{"formula": "180° wall with an (100) wall plane in the polar o-phase (Pca2_1) of Hf0.75Zr0.25O2", "case": "with the tetragonal pattern kept and the polar layers shifted by half a cell, cations ordered with one Zr in each 12-atom cell", "xc": "HSE06 on r2SCAN+rVV10 geometries", "remark": "not checked against measurements; no true barrier, as the top lies below an end in this method", "domain-wall migration barrier for a one-step shift of the whole wall, with O staying in its cation tetrahedron [mJ/m²]": -2.6}
{"formula": "180° wall with an (010) wall plane in the polar o-phase (Pca2_1) of HfO2", "case": "with the tetragonal pattern kept and the polar layers shifted by half a cell, strained across the polar axis by 0% along a and +3% along b", "xc": "HSE06 on r2SCAN+rVV10 geometries", "remark": "not checked against measurements", "domain-wall migration barrier for a one-step shift of the whole wall, with O staying in its cation tetrahedron [mJ/m²]": 6.7}